DFT results

GaAs: GaAs with 1 As, 1 Zn and 1 H added, and 2 Ga removed, in charge state −2, structure 855c45 by PBEsol -> energy change from the start -3.25 eV
CaAu12Pb3Bi2 (Imm2, No. 44) by DFT-r2SCAN -> ρ_calc 14.75 g/cm^3, energy above the convex hull of competing phases 26 meV atom⁻¹, atomisation energy per atom 3.29 eV atom⁻¹, DOS at the Fermi level 0.34 per eV per atom